Computed values

With HSE12s, we obtain for the (11-20) surface of CsYSnCl6 [P312] (14.3 Å film) (remark: doubtful: it includes the strain energy of another functional's geometry) a surface energy per unit area of 0.15 J/m^2.
With BLYP, we obtain for Cl$_\text{Se}$ (site 4 of 10) in Nb$_{3}$Se$_{5}$ [#1] (1 in 30) (remark: doubtful: it includes the strain energy of another functional's geometry) a substitution energy E$_{sub}$ of 0.38 eV.
Calculations on Cs$_{4}$BeAsP [#160] with MS2 yield a calculated bandgap of 1.34 eV.
Calculations on neutral v$_\text{O}$ (site 1 of 2) in YGe$_{2}$TaO$_{8}$ [#82] (24-atom cell, from the pure elements) with mBEEF (remark: doubtful: it includes the strain energy of another functional's geometry) yield an E$_{form}$ of 3.89 eV.